Calculated properties

We ran r2SCAN+rVV10 on Pb adatom on free-standing graphene with a divacancy having 4 edge C atoms substituted by O (at the first-order saddle point of the penetration path) (remark: the spin state depends on the k-mesh; the highest hop lies on one face, not in the crossing) and found that its Hirshfeld moment of Pb is 0.01 μB and its net spin moment is 0.0 μB.